Calculated properties

Calculations on grain boundary diffusion of O along the Σ3(111)[1-10] symmetric tilt boundary of fcc Rh with PBEsol (remark: the same calculation in r2SCAN missed its lab check) yield a segregation energy from its most stable site in bulk Rh (negative if bound) of -0.03 eV.